{"formula": "amorphous form of InGaZnO4", "case": "Zn atom (with a share of the trapped electrons; neighbours O at 1.94, 1.99 and 1.99 Å; nearest metal In at 2.58 Å; 2.2 Å from the defect) at an O vacancy holding one H (charge -1; as H on metal; the missing O was bonded to 1 In and 3 Zn; nearest metals In at 1.4 Å, Zn at 2.2 Å, Zn at 2.4 Å, Zn at 3.0 Å and In at 3.2 Å)", "xc": "LAK ΔSCF on r²SCAN geometries", "remark": "not checked against measurements; a learned potential made the glass; metals trap two of the electrons, and in HSE06 such forms are almost never as stable as charge +1; includes a lasting rearrangement of the glass; without the cell's charged background, about 0.2 eV higher per unit of positive charge", "Zn 2p XPS binding energy shift vs. the mean over Zn atoms in the defect-free film [eV]": -0.65}
{"formula": "ZnO", "case": "defect pair of zinc-site lithium and oxygen-site sulfur, charge -1, atom: Zn with 3 O at 1.97 to 1.98 Å and 1 S at 2.23 Å, 2.2 Å from the defect", "xc": "PBEsol ΔSCF on r²SCAN geometries", "remark": "such values missed their lab check, which had only other elements", "Zn 2p BE shift vs. pristine crystal [eV]": -0.32}
{"formula": "amorphous In-Ga-Zn oxide (In:Ga:Zn = 2:1:1)", "case": "Zn atom (neighbours O at 1.98, 2.00 and 2.01 Å; H at 1.64 Å; nearest metal Zn at 2.96 Å; 1.64 Å from the defect) at interstitial H (charge -1; as H on metal; nearest metals Zn at 1.6 Å, In at 2.0 Å, In at 2.4 Å, Zn at 2.8 Å and Ga at 3.7 Å)", "xc": "HSE06 ΔSCF on r²SCAN geometries", "remark": "not checked against measurements; a learned potential made the glass; usually not the lowest form at this charge; includes a lasting rearrangement of the glass; without the cell's charged background, about 0.2 eV higher per unit of positive charge", "Zn 2p XPS binding energy shift vs. the mean over Zn atoms in the defect-free film [eV]": 0.04}
{"formula": "amorphous In-Ga-Zn oxide (In:Ga:Zn = 3:1:2)", "case": "nearest metal to an H on metal at an O vacancy holding one H (charge -1; with two electrons trapped on metals)", "xc": "HSE06 ΔSCF on r²SCAN geometries", "remark": "not checked against measurements; a learned potential made the glass; without the cell's charged background, about 0.2 eV higher per unit of positive charge; some sites may ionize in a larger cell; most sites are probably less stable than at charge +1", "avg. ΔBE(Zn 2p) (4 Zn sites, vs. mean Zn BE of the defect-free film) [eV]": 0.26, "minimum Zn 2p core-level shift (CLS) across 4 Zn sites, referenced to the mean Zn binding energy in the defect-free film [eV]": 0.12, "Zn 2p chemical shift with respect to the average Zn 2p binding energy in the defect-free film, highest of 4 sites where that atom is zinc [eV]": 0.49}
{"formula": "amorphous In-Ga-Zn oxide (In:Ga:Zn = 4:2:3)", "case": "Zn atom (neighbours O at 1.98, 2.01, 2.03 and 2.05 Å; nearest metal Zn at 3.14 Å; 2.38 Å from the defect) at interstitial H (charge +1; as a hydroxyl; nearest metals Zn at 2.3 Å, Zn at 2.4 Å, Zn at 2.4 Å, In at 2.5 Å and Ga at 3.0 Å)", "xc": "LAK ΔSCF on r²SCAN geometries", "remark": "not checked against measurements; a learned potential made the glass; without the cell's charged background, about 0.2 eV higher per unit of positive charge", "Zn 2p XPS binding energy shift vs. the mean over Zn atoms in the defect-free film [eV]": 0.77}